First-principles data

Ag_Al at the Σ5 (310)[001] STGB of CsCl-type NiAl, 1 solute atom per 0.78 nm² / DFT-r2SCAN (remark: not checked against measurements) / min E_seg vs. substitutional solute in bulk NiAl (E_seg < 0: segregation favored) -0.70 eV